According to HSE06, CuRh2F11 (Iba2) has a calculated layer band gap of 0.57 eV.